Relaxed structures from a DFT study of an In dangling bond (backed by two P and one O) near the interface of Al2O3 on In-terminated InP(001)

They can include metastable forms and reference structures, such as a clean host or a free molecule. Learned potentials proposed many of the starting structures, and made any amorphous part.

A reaction's end (Al58H3In56O98P48, charge +1), relaxed in HSE06:
263
Lattice="11.8136 0 0 0 11.8136 0 0.3338 0.4991 31.6408" pbc="T T T"
In 0.507 0.118 0.029
In 8.997 3.069 0.136
O 7.874 10.843 0.097
In 11.409 6.472 0.202
In 6.067 0.044 0.426
In 8.931 9.292 0.937
In 2.944 9.107 0.992
P 4.502 4.773 1.424
H 2.483 2.435 1.54
P 7.426 1.782 1.68
P 10.312 4.675 1.663
P 1.346 7.451 1.842
P 7.357 7.508 1.776
P 10.67 10.825 1.886
P 1.436 1.573 1.974
P 4.557 10.641 2.045
In 5.87 3.27 3.072
In 8.959 0.333 3.223
In 11.792 3.269 3.243
In 3.057 6.065 3.158
In 8.854 6.085 3.264
In 0.039 9.122 3.343
In 5.983 8.99 3.372
In 2.993 0.232 3.501
P 4.539 1.796 4.724
P 1.565 4.649 4.683
P 7.348 4.629 4.696
P 4.414 7.564 4.744
P 10.355 7.583 4.718
P 7.503 10.578 4.68
P 10.361 1.795 4.759
P 1.527 10.52 4.861
In 6.001 0.237 6.171
In 11.83 0.266 6.225
In 3.008 3.195 6.222
In 8.852 3.215 6.228
In 0.071 6.136 6.178
In 5.938 6.122 6.215
In 8.919 9.092 6.21
In 3.015 9.054 6.295
P 1.528 1.719 7.68
P 7.429 1.703 7.698
P 4.47 4.663 7.699
P 10.383 4.678 7.658
P 1.511 7.588 7.712
P 7.42 7.623 7.663
P 4.512 10.586 7.669
P 10.378 10.573 7.684
In 8.917 6.16 9.144
In 3.008 0.232 9.154
In 8.912 0.228 9.177
In 5.951 3.188 9.172
In 11.85 3.194 9.154
In 3 6.126 9.184
In 5.96 9.098 9.166
In 11.849 9.095 9.166
P 4.47 1.716 10.632
P 10.397 1.704 10.637
P 1.498 4.676 10.637
P 7.444 4.682 10.616
P 4.493 7.599 10.633
P 10.388 7.612 10.642
P 1.509 10.58 10.622
P 7.437 10.562 10.641
In 11.858 0.226 12.148
In 5.979 0.261 12.1
In 2.981 3.199 12.091
In 8.929 3.213 12.089
In 5.986 6.144 12.135
In 11.855 6.142 12.15
In 2.967 9.061 12.061
In 8.905 9.075 12.117
P 4.461 10.543 13.467
P 1.499 1.77 13.585
P 7.456 1.763 13.557
P 4.48 4.649 13.566
P 10.393 4.645 13.621
P 1.515 7.637 13.615
P 7.49 7.583 13.634
P 10.349 10.551 13.602
In 3.032 0.24 14.91
In 3.002 6.112 15.034
In 5.982 9.166 14.958
In 8.908 0.286 15.053
In 5.938 3.174 15.062
In 11.767 9.036 15.109
In 11.837 3.193 15.161
In 8.952 6.075 15.163
P 4.635 1.471 16.444
P 4.603 7.58 16.425
P 1.412 10.735 16.37
P 7.277 10.757 16.456
P 10.393 1.649 16.632
P 7.423 4.574 16.623
P 1.565 4.691 16.579
P 10.492 7.45 16.721
In 2.958 9.1 17.442
In 8.803 9.1 17.527
In 3.034 2.922 17.652
In 6.308 6.423 17.955
In 8.816 2.967 18.148
In 0.305 0.44 18.157
O 1.484 7.936 18.362
In 6.034 0.332 18.452
In 0.48 6.149 18.452
O 7.28 8.096 18.586
O 1.489 2.023 18.773
O 7.752 1.387 19.14
O 4.404 3.297 19.159
H 9.58 4.024 19.28
O 2.685 10.113 19.303
O 8.617 10.205 19.347
O 3.337 5.965 19.677
Al 1.308 8.982 19.749
O 4.307 0.658 19.755
O 5.629 10.239 19.808
O 0.663 4.578 19.903
Al 7.125 9.274 19.91
Al 4.556 4.8 20.002
O 6.028 5.807 19.954
O 11.422 9.332 20.011
O 11.501 11.776 20.07
Al 1.091 2.903 20.235
Al 10.083 10.627 20.318
Al 3.966 10.823 20.321
O 11.698 6.924 20.622
Al 4.347 2.211 20.741
Al 7.933 1.4 20.951
O 11.384 2.444 21.012
O 6.219 2.16 21.122
Al 3.043 6.78 21.148
O 2.241 8.307 21.105
O 2.558 2.912 21.232
O 9.496 0.423 21.33
Al 0.401 5.475 21.39
O 7.126 8.205 21.374
Al 6.16 6.691 21.526
Al 10.943 8.315 21.499
O 4.715 3.993 21.588
O 9.54 9.511 21.597
O 8.502 3.037 21.691
Al 11.343 0.766 21.775
O 3.15 10.631 21.987
Al 10.225 3.233 22.131
Al 6.66 3.652 22.114
O 2.064 5.624 22.137
O 4.501 6.886 22.141
O 7.274 11.949 22.144
O 4.242 1.154 22.341
O 10.884 4.865 22.398
O 1.202 0.884 22.549
O 6.883 5.416 22.54
Al 3.022 4.054 22.59
O 9.835 7.364 22.645
Al 2.129 9.237 22.626
Al 8.437 8.54 22.668
O 0.312 9.027 22.685
Al 5.918 1.062 22.801
Al 8.918 11.501 23.003
Al 2.82 12.12 22.99
O 10.814 11.444 23.199
O 10.929 2.297 23.464
O 6.465 2.661 23.566
Al 10.213 5.993 23.651
O 1.572 3.704 23.781
O 2.846 8.08 23.791
O 8.501 9.957 23.842
Al 0.978 2.023 23.947
O 4.092 4.736 23.871
Al 3.774 6.545 23.956
O 7.555 7.681 24.019
Al 11.735 10.199 23.97
O 8.784 1.086 24.168
Al 7.204 5.982 24.23
O 1.747 10.306 24.237
O 8.887 5.171 24.449
O 2.746 1.207 24.544
O 6.1 0.43 24.582
O 11.675 6.319 24.621
Al 7.283 1.725 24.787
Al 1.153 5.073 24.894
O 5.244 6.803 24.891
Al 10.238 1.643 25.107
Al 2.355 8.95 25.252
Al 8.129 8.942 25.272
O 12.023 1.441 25.425
Al 4.971 4.61 25.4
O 6.724 4.759 25.423
O 2.58 5.929 25.423
O 10.961 9.551 25.412
O 6.312 9.559 25.577
O 9.404 7.579 25.754
Al 8.455 4.126 25.91
Al 11.321 7.746 25.875
Al 3.657 1.405 26.049
O 10.158 3.321 26.003
Al 5.359 8.158 26.045
Al 6.043 11.24 26.043
O 7.771 2.49 26.24
O 4.525 3.003 26.153
O 1.204 8.293 26.389
O 3.684 8.739 26.372
O 9.705 0.474 26.51
O 1.031 4.262 26.495
O 4.537 11.826 26.735
O 8.546 9.726 26.869
Al 10.23 10.517 26.861
Al 0.728 0.98 26.996
O 4.46 5.321 27.056
Al 2.587 5.097 27.18
O 11.054 6.534 27.22
Al 9.29 6.649 27.239
O 12.049 11.176 27.225
O 2.365 1.469 27.312
Al 11.378 3.589 27.251
O 6.512 7.47 27.255
O 8.599 5.057 27.444
O 6.908 12.075 27.403
Al 8.387 1.294 27.588
Al 2.558 8.073 27.748
Al 4.797 3.633 27.901
O 11.538 2.001 28.073
O 1.88 6.42 28.152
Al 7.608 8.878 28.221
Al 5.528 6.331 28.274
O 10.774 9.443 28.398
O 3.087 3.84 28.53
Al 5.37 12.132 28.514
O 4.859 2.049 28.614
Al 12.034 6.135 28.591
O 4.113 7.533 28.558
O 8.796 7.493 28.648
O 6.036 9.709 28.61
O 6.128 4.624 28.673
Al 0.383 10.362 28.748
O 8.542 2.688 28.758
O 11.63 4.425 28.835
Al 3.063 1.845 28.941
Al 7.865 4.264 28.914
O 1.964 9.51 28.856
O 9.178 12.141 29.047
O 3.667 11.911 29.317
Al 10.633 1.215 29.41
Al 9.954 8.442 29.648
Al 5.144 8.56 29.555
O 8.424 9.56 29.727
O 11.403 7.116 29.833
O 6.092 7.104 29.932
O 11.771 11.702 29.882
Al 2.998 10.478 29.959
Al 8.007 11.22 29.982
O 6.412 12.034 30.024
Al 0.552 3.445 30.143
O 1.756 2.117 30.167
O 8.124 4.852 30.619
O 10.911 2.463 30.734
O 4.146 9.361 30.714
H 4.362 2.798 30.929
O 1.341 4.692 31.115
In 3.275 4.109 31.233
O 10.351 8.556 31.397
O 2.112 10.842 31.423
In 6.837 6.272 31.637

A reaction's end (Al58H3In56O98P48, charge +1), relaxed in HSE06:
263
Lattice="11.8136 0 0 0 11.8136 0 0.3338 0.4991 31.6408" pbc="T T T"
O 7.864 10.777 0.112
In 8.971 3.049 0.154
In 11.433 6.29 0.164
In 2.413 3.297 0.346
In 0.284 11.656 0.294
In 6.067 11.768 0.472
In 8.767 9.093 0.881
In 2.93 9.018 0.961
P 4.419 4.575 1.413
P 7.422 1.713 1.702
P 10.244 4.625 1.724
P 1.335 7.361 1.821
P 7.197 7.365 1.802
P 1.387 1.557 1.856
P 4.512 10.575 2.048
P 10.484 10.571 1.97
In 5.849 3.165 3.118
In 11.719 3.137 3.235
In 2.996 5.957 3.169
In 8.893 0.252 3.259
In 8.781 6.015 3.282
In 2.933 0.243 3.41
In 5.903 8.925 3.401
In 11.842 8.975 3.376
P 4.485 1.715 4.738
P 1.494 4.544 4.679
P 7.296 4.56 4.727
P 10.301 7.491 4.742
P 7.441 10.494 4.705
P 10.31 1.696 4.785
P 4.352 7.468 4.75
P 1.501 10.486 4.804
In 5.944 0.161 6.189
In 11.807 0.183 6.225
In 2.963 3.132 6.228
In 8.81 3.141 6.241
In 11.839 6.044 6.187
In 5.889 6.058 6.237
In 8.885 9.027 6.224
In 2.958 9.005 6.267
P 7.379 1.635 7.706
P 1.49 1.65 7.685
P 4.422 4.599 7.711
P 10.34 4.602 7.674
P 1.465 7.533 7.696
P 7.381 7.561 7.673
P 4.458 10.51 7.675
P 10.345 10.51 7.691
In 2.975 0.176 9.16
In 8.882 0.176 9.179
In 5.917 3.134 9.18
In 11.822 3.131 9.163
In 2.962 6.085 9.181
In 8.885 6.104 9.151
In 5.927 9.043 9.172
In 11.819 9.036 9.169
P 4.438 1.665 10.637
P 10.366 1.652 10.644
P 1.467 4.632 10.636
P 7.411 4.632 10.621
P 4.459 7.55 10.637
P 10.358 7.561 10.645
P 1.477 10.528 10.626
P 7.405 10.514 10.643
In 5.959 0.224 12.103
In 2.959 3.165 12.089
In 8.908 3.176 12.092
In 5.964 6.106 12.137
In 2.946 9.025 12.066
In 8.884 9.037 12.116
In 11.835 6.103 12.153
In 11.838 11.999 12.152
P 4.441 10.511 13.47
P 1.478 1.739 13.583
P 7.436 1.731 13.559
P 4.459 4.615 13.568
P 10.373 4.611 13.624
P 7.47 7.55 13.634
P 1.495 7.604 13.617
P 10.328 10.515 13.604
In 3.021 12.036 14.909
In 2.992 6.089 15.034
In 5.975 9.146 14.957
In 8.9 0.264 15.051
In 5.927 3.152 15.064
In 11.757 9.013 15.11
In 11.829 3.171 15.163
In 8.939 6.051 15.163
P 4.623 1.453 16.448
P 4.596 7.563 16.421
P 1.397 10.723 16.367
P 7.268 10.743 16.454
P 10.384 1.631 16.632
P 7.408 4.561 16.625
P 1.557 4.674 16.579
P 10.479 7.432 16.72
In 2.961 9.099 17.429
In 8.805 9.099 17.526
In 3.041 2.923 17.66
In 6.311 6.427 17.953
In 8.815 2.964 18.144
In 0.313 0.445 18.155
O 1.484 7.938 18.349
In 0.473 6.156 18.437
In 6.037 0.336 18.453
O 7.279 8.103 18.586
O 1.489 2.032 18.778
O 7.747 1.397 19.148
O 4.419 3.311 19.157
H 9.591 4.022 19.266
O 2.69 10.124 19.285
O 8.621 10.22 19.338
O 3.356 5.983 19.666
Al 1.31 8.989 19.731
O 4.314 0.679 19.76
O 5.634 10.258 19.798
O 0.668 4.599 19.898
Al 7.129 9.29 19.903
Al 4.571 4.816 19.998
O 6.048 5.817 19.954
O 11.427 9.357 19.991
O 11.506 11.801 20.073
Al 1.099 2.924 20.236
Al 10.085 10.655 20.31
Al 3.967 10.84 20.308
O 11.714 6.956 20.615
Al 4.357 2.229 20.747
Al 7.933 1.428 20.96
O 11.393 2.472 21.021
O 6.226 2.189 21.135
Al 3.057 6.802 21.135
O 2.251 8.326 21.088
O 2.572 2.938 21.224
O 9.499 0.456 21.328
Al 0.413 5.504 21.381
O 7.138 8.235 21.374
Al 6.176 6.715 21.518
Al 10.956 8.349 21.489
O 4.725 4.02 21.589
O 9.556 9.547 21.591
O 8.51 3.068 21.699
Al 11.356 0.791 21.766
O 3.156 10.659 21.966
Al 10.236 3.265 22.139
Al 6.675 3.686 22.121
O 2.077 5.649 22.126
O 4.515 6.907 22.123
O 7.282 11.988 22.171
O 4.248 1.178 22.356
O 10.897 4.9 22.394
O 6.899 5.453 22.545
O 1.213 0.919 22.554
Al 3.04 4.084 22.581
O 9.846 7.401 22.625
Al 2.143 9.265 22.601
Al 8.455 8.584 22.666
O 0.326 9.07 22.675
Al 5.922 1.096 22.825
Al 8.933 11.55 23.012
Al 2.824 12.132 23.002
O 10.829 11.49 23.194
O 10.941 2.347 23.481
O 6.471 2.7 23.579
Al 10.228 6.041 23.638
O 1.596 3.736 23.767
O 2.876 8.122 23.765
O 8.535 10.004 23.842
Al 0.987 2.063 23.945
O 4.121 4.764 23.867
Al 3.811 6.584 23.951
O 7.594 7.738 24.024
Al 11.76 10.25 23.959
O 8.799 1.124 24.188
Al 7.208 6.047 24.234
O 1.78 10.358 24.209
O 8.913 5.228 24.453
O 6.104 0.477 24.621
O 2.766 1.225 24.556
O 11.7 6.385 24.586
Al 7.295 1.769 24.805
O 5.304 6.881 24.837
Al 1.167 5.131 24.85
Al 10.255 1.688 25.121
Al 2.395 8.998 25.221
Al 8.17 8.999 25.278
O 12.044 1.478 25.43
Al 5.027 4.574 25.361
O 6.762 4.794 25.408
O 2.597 5.99 25.37
O 10.999 9.62 25.417
O 6.36 9.624 25.593
O 9.444 7.642 25.741
Al 8.489 4.171 25.901
Al 11.358 7.807 25.85
Al 3.688 1.425 26.05
O 10.185 3.358 26.012
Al 5.408 8.209 26.02
O 4.622 2.985 26.131
Al 6.076 11.291 26.094
O 7.802 2.538 26.249
O 3.729 8.799 26.334
O 1.035 4.333 26.446
O 1.243 8.362 26.366
O 9.736 0.528 26.539
O 4.572 11.88 26.8
O 8.595 9.775 26.885
Al 10.271 10.567 26.887
Al 0.761 1.029 26.999
O 4.517 5.373 26.973
Al 2.626 5.156 27.107
Al 11.421 3.645 27.24
O 11.095 6.597 27.187
Al 9.331 6.691 27.213
O 6.564 7.511 27.228
O 2.398 1.497 27.317
O 12.062 11.239 27.262
O 8.641 5.1 27.434
O 6.934 12.142 27.448
Al 8.422 1.344 27.607
Al 2.604 8.145 27.723
Al 4.833 3.703 27.854
O 11.616 2.067 28.106
O 1.938 6.481 28.095
Al 5.556 6.379 28.231
Al 7.668 8.902 28.231
O 3.104 3.866 28.318
O 10.82 9.499 28.441
Al 12.096 6.208 28.541
O 4.16 7.598 28.509
O 6.164 4.681 28.63
O 8.85 7.516 28.637
O 6.115 9.73 28.633
Al 5.38 12.24 28.558
O 4.901 2.169 28.696
O 8.578 2.732 28.761
O 11.667 4.506 28.809
O 2.023 9.596 28.84
Al 0.429 10.419 28.776
Al 3.078 2.026 28.913
Al 7.892 4.305 28.894
O 9.221 12.185 29.088
Al 10.68 1.269 29.426
O 3.668 12.046 29.378
Al 5.175 8.601 29.545
Al 10.017 8.432 29.657
O 8.49 9.578 29.744
O 11.51 7.193 29.799
O 6.098 7.124 29.919
O 11.851 11.786 29.927
Al 3.022 10.577 29.978
Al 8.03 11.235 29.982
O 6.436 12.067 30.047
Al 0.524 3.558 30.16
O 1.988 2.505 30.272
O 8.1 4.833 30.625
O 10.921 2.526 30.723
H 5.343 2.584 30.698
O 4.177 9.429 30.69
O 1.093 4.838 31.248
H 5.381 2.839 31.411
O 10.287 8.385 31.429
O 2.091 10.807 31.452
In 6.735 6.176 31.599
